With MACE-MPA-0 (machine-learned potential), we obtain for TaMoCo$_{5}$Rh [P4/mmm, #123] a volume of 12 Å³ per atom.